Computed values

Task: estimate the r2SCAN+rVV10 result for a single Ru adatom on Cu(111) with Al in a quarter of its top layer (remark: functionals disagree on its spin; the added element's arrangement is assumed).
Answer: nearest-neighbor Cu distance at the lowest-energy site 2.39 angstrom, perpendicular height over the clean surface's highest atom, in the most favorable site 1.71 angstrom, Bader partial charge at the energetically preferred site -0.33 e and adatom spin moment magnitude (Hirshfeld) at the preferred adsorption site 2.21 Bohr magnetons